Simulation summary

compound & space group & method & mean atomic volume [Å3/atom] \\
\hline
Mg3ZnO4 & R3m & rigid-ion Morse (force field) & 9.5 \\